Calculations on SnWO5 [Pmn21] (-1.5% biaxial strain in the (010) plane) with r2SCAN meta-GGA yield a volume of 14 Å³ per atom.
With EAM (force field), we obtain for PtCoPd [Imm2, No. 44] a bulk elastic modulus of 253 GPa.
With SevenNet-0 (machine-learned potential), we obtain for Ge2SiN4 [Cc, No. 9] (-1.5% (010) biaxial strain) a volume of 11 Å³ per atom.
Calculations on a sheet of CrI3 (+0.75% biaxial strain in its plane) with DFT (PBE) yield a net spin moment of 0.8 Bohr magnetons per atom.